Calculated properties

Q: What does DFT (r2SCAN) give for CuInSO [No. 12]?
A: The density is 5.372 g/cm³, the mean distance to the nearest neighbour is 2.004 Å, the lattice constant a is 13.00 Å, the lattice constant b is 3.587 Å, the lattice constant c is 6.085 Å and the β of the conventional cell is 99.51 °.